r²SCAN predicts that Sr2CdO3 (space group No. 71) has a min. optical phonon freq. at Γ (imag. as negative) of 65.11 cm⁻¹, an average high-frequency dielectric constant of 4.135 and a direction-averaged n(0) of 2.034.
r²SCAN gives CsRbTe (space group No. 129) (under biaxial strain of +3% in the (001) plane) a min. optical phonon freq. at Γ (imag. as negative) of 37.61 cm⁻¹, an average high-frequency dielectric constant of 3.233, a direction-averaged n(0) of 1.798 and an extraordinary minus ordinary refractive index of -0.006.